First-principles data

formula & system & theory & shortest bond from adsorbate O to surface Mo [Å] \\
\hline
O adatom on Mo(321) already carrying 3.6 N(CH3)2 species/nm² & 1.11 nm² of surface per periodic cell & rev-vdW-DF2 & 2.02 \\